Compound  Symmetry  Method  Remark  Result
H6O2ICl  R3m  r2SCAN+D3(BJ)  doubtful: two programs disagree under rVV10  m_h* (harmonic average over directions) 2.032 m_e
LiBaScAs2  I-4m2  DFT-PBEsol  -  m_h* (harmonic average over directions) 0.524 m_e; G_VRH 25.37 GPa; Young's modulus (Voigt–Reuss–Hill average) 64.03 GPa; elastic constant C11 93.59 GPa; elastic constant C12 20.20 GPa
Cu2TeI2Br4  P-1  r2SCAN+rVV10  doubtful  m_h* (harmonic average over directions) 1.068 m_e
MgCd7SSe7  P3m1  DFT-PBEsol  -  m_h* (harmonic average over directions) 0.252 m_e
As2 Cl1 F1 O6 Ti1  P3  rVV10  doubtful: it relaxed to a cell whose proportions differ from the given one's by over 8%  m_h* (harmonic average over directions) 6.781 m_e; G_VRH 18.73 GPa; Young's modulus (Voigt–Reuss–Hill average) 42.97 GPa; ω_max(Γ) of the simulation cell 873.0 cm-1; mixing energy relative to TiAs2O6F2 and TiAs2O6Cl2 in the P-3 structure 0.315 meV atom⁻¹; Voigt-Reuss-Hill Poisson ratio ν_VRH 0.147
CaCdF2Cl2  P2/m  DFT (LDA)  doubtful  m_h* (harmonic average over directions) 1.643 m_e
Cs1 Na1 Se1  P42/mmc  DFT-PBEsol  -  m_h* (harmonic average over directions) 1.673 m_e
CaSr2As2  P-3m1  DFT-PBEsol  -  m_h* (harmonic average over directions) 0.249 m_e; G_VRH 16.75 GPa; Young's modulus (Voigt–Reuss–Hill average) 44.04 GPa; elastic constant C11 64.35 GPa; elastic constant C12 35.61 GPa
K1 Na2 Se4 V1  I-42m  r2SCAN-L  -  m_h* (harmonic average over directions) 1.106 m_e
Na4 P2 Ra1  R-3m  DFT-r2SCAN  -  m_h* (harmonic average over directions) 0.444 m_e
Be1 S3 Te1 Zn3  R3m  DFT-r2SCAN  -  m_h* (harmonic average over directions) 0.415 m_e
K2 Li1 Na1 Te4 Zn2  C222  DFT-PBEsol  doubtful  m_h* (harmonic average over directions) 0.585 m_e